Computed values

With CCSD(T)//PBE0-D3(BJ), we obtain for the gas-phase reaction Cr(CO)5(N2) → Cr(CO)4(N2) + CO a bond dissociation enthalpy, ΔH_298 of 165.9 kJ mol⁻¹.

Calculations on an ordered alloy with Ga on 1 of 8 Al sites in AlN (space group P63mc) (wurtzite structure, neutral Al7GaN8 cell of symmetry P3m1, in tension along [0001], other stresses relaxed) with r²SCAN yield a volume strain ε_V in tension at ε = 15% of 12.1 %, a volume strain ε_V in tension at ε = 16.2% of 13.5 % and a volume strain ε_V in tension at ε = 17.5% of 14.9 %.